Computed values

r2SCAN ΔSCF on r2SCAN+rVV10 geometries run on hydroxylated anatase TiO2(001) surface (4.7 terminal OH/nm²), surface Ti atom (bonded to 5 O, and to I of the adsorbate; 1.6 Å below the adsorbate-free surface's top heavy atom; one of 3 alike) beside intact adsorbed HfI4, coverage 0.78 × 10¹⁴ cm⁻² (remark: its lab check passed, but had no case like this; the real surface's full reconstruction is left out; less sure for a transition metal in a compound) finished: initial-state contribution to the substrate-referenced titanium 2p3/2 binding-energy shift = -0.29 eV